OH-terminated amorphous HfO2 (6.7 OH nm⁻²), reaction O-H* + HfCp2Cl2 → O-Hf(C5H5)2Cl* + HCl (HfCp2Cl2 = dichlorobis(cyclopentadienyl)hafnium) at a full inhibitor layer of acetic acid (bound by AcOH + OH* → C2H3O2* + H2O; 6.7 per nm²), less one molecule per cell,, 1.19 nm² surface unit cell by rev-vdW-DF2//r2SCAN+rVV10 (remark: not checked against measurements; a surface atom is drawn up, over an unknown barrier; one patch of a glass that a learned potential made) → reaction energy with the products still adsorbed, referenced to the separated reactants 0.22 eV, reaction energy between isolated reactants and isolated products 0.50 eV
amorphous Ga-Zn oxide (Ga:Zn = 2:1), Zn atom (bonded to 5 O at 1.94 to 2.23 Å), defect-free, quenched sample 1 by LAK on r2SCAN geometries (remark: such values missed their lab check; a learned potential made the glass) → QCC C_Q for Zn-67 -16.9 MHz
Ge, Sn_Ge-Si_Ge complex, at the measured lattice, charge 0, C3v symmetry, atom: the defect's Si, with 3 Ge and 1 Sn as neighbours by r2SCAN meta-GGA → largest eigenvalue of the on-site force-constant matrix (all other atoms held fixed) 12.8 eV/Å², on-site force constant along the intermediate principal axis (all other atoms fixed) 12.8 eV/Å², on-site IFC (softest axis, other atoms fixed) 12.7 eV/Å²
rutile SnO2, Sb_Sn-N_O complex, charge 0, atom: N with 1 Sb at 1.96 Å and 2 Sn at 2.03 to 2.04 Å, part of the defect by PBEsol ΔSCF on r2SCAN geometries (remark: such values missed their lab check) → N 1s binding energy minus that of nitrogen substituting for oxygen in charge state -1 0.84 eV
amorphous mixed oxide of indium, gallium and zinc in the atomic proportions 4:1:1, Ga atom (bonded to 4 O; 2.24 Å from the defect) at interstitial H (charge -1; as H on metal; nearest metals Zn at 1.7 Å, In at 2.1 Å, Ga at 2.2 Å, In at 3.2 Å and In at 3.7 Å) by r2SCAN meta-GGA (remark: not checked against measurements; a learned potential made the glass; usually not the lowest form at this charge; includes a lasting rearrangement of the glass; without the cell's charged background, about 0.2 eV higher per unit of positive charge; with the core hole its sign may differ) → Ga 1s binding energy shift without final-state effects, relative to the Ga average in the defect-free film 0.25 eV, initial-state Ga 1s core-level binding energy shift relative to the same atom in the defect-free structure 0.26 eV
gaseous GeH2(AsH3)⁺, doublet, cation of: (arsine)dihydridogermanium by ωB97X-D3(BJ) → Hirshfeld charge on Ge 0.38 e, charge from Hirshfeld population analysis on each terminal H bound to the central Ge 0.01 e, Hirshfeld charge on the arsine ligand 0.60 e, Hirshfeld spin population on the Ge atom 0.78, Hirshfeld spin population ρ_spin of each single-atom H substituent on the central Ge 0.06, Hirshfeld spin population on the arsine ligand 0.10
NiSi (space group Pnma), randomly distributed O interstitials, defect-to-lattice-site ratio 6.2:100 by r2SCAN on PBEsol geometries (remark: a cell changed shape, which a film might not allow; not fully relaxed) → electronic density of states at the Fermi energy, N(EF) 0.29 states/(eV atom)
non-polar orthorhombic (Pbcn) HfO2 with Al on 6.25% of the cation sites and compensating vacancies on 1.56% of the O sites, clamped to the polar phase's (001) plane at 0% biaxial strain, in its own lowest orientation, one quasi-random Hf30Al2O63 cell by r2SCAN+rVV10 → mean Bader charge on Al atoms 2.59 e, mean Bader charge on Hf atoms 2.74 e, mean Bader charge on O atoms -1.39 e